DFT results

trigonal Ni2Al3 (P-3m1, no. 164), D5₁₃ structure, (0001)[-12-10] shear, all other stress components relaxed by RPBE (remark: the indices depend on the axes' setting, which may be turned 180° about c from the usual one) → τ_true(γ = 18.4%) 12.5 GPa, τ_true(γ = 19.2%) 12.4 GPa, τ_true(γ = 20.1%) 11.9 GPa, τ_true(γ = 21%) 8.56 GPa
cubic Al3Sc (Pm-3m, no. 221), L12 structure, shear along [11-2] on (111) at a constant pressure of 8 GPa, other stresses relaxed, stress and strain taken relative to the hydrostatic state by PBEsol → τ_true(γ = 21%) 8.47 GPa, τ_true(γ = 24.5%) 7.14 GPa
AlP (F-43m), in shear on (111) along [-1-12], other stresses relaxed by r2SCAN → τ_true(γ = 1.4%) 0.60 GPa, τ_true(γ = 3.5%) 1.55 GPa, τ_true(γ = 7%) 3.26 GPa, τ_true(γ = 10.5%) 5.09 GPa, τ_true(γ = 14%) 7.02 GPa, τ_true(γ = 17.5%) 8.99 GPa
tetragonal CuAl2 (I4/mcm, no. 140), C16 crystal, shear plane (110), shear direction [001], cell otherwise free to relax by r2SCAN → τ_true(γ = 1.4%) 0.54 GPa, τ_true(γ = 3.5%) 1.19 GPa, τ_true(γ = 7%) 1.86 GPa, τ_true(γ = 10.5%) 2.74 GPa, τ_true(γ = 14%) 4.61 GPa, τ_true(γ = 17.5%) 6.06 GPa
tetragonal NbAl3 (I4/mmm, no. 139), D0₂₂, (001)[110] shear, other stress components relaxed by PBEsol (remark: past the first instability in r2SCAN) → τ_true(γ = 21%) 17.2 GPa, τ_true(γ = 24.5%) 17.6 GPa, τ_true(γ = 28%) 17.3 GPa, τ_true(γ = 31.5%) 16.9 GPa
cubic Fe (Im-3m, no. 229), under (112)[11-1] shear, all other stress components relaxed by RPBE (remark: functionals differ widely for this metal) → τ_true(γ = 21%) 11.1 GPa
hexagonal TiSi2 (P6222, no. 180), C40 crystal, shear plane (0001), shear direction [-12-10], cell otherwise free to relax by PBEsol (remark: past the first instability in r2SCAN) → τ_true(γ = 28%) 17.1 GPa, τ_true(γ = 29.8%) 17.1 GPa, τ_true(γ = 31.5%) 16.1 GPa
hexagonal Ge3N4 (P63/m, no. 176), β-Si3N4 type, pure shear stress on the (0001) plane in the [-12-10] direction by r2SCAN → τ_true(γ = 1.4%) 0.98 GPa, τ_true(γ = 3.5%) 2.49 GPa, τ_true(γ = 7%) 4.89 GPa, τ_true(γ = 10.5%) 7.24 GPa, τ_true(γ = 14%) 9.52 GPa, τ_true(γ = 17.5%) 11.7 GPa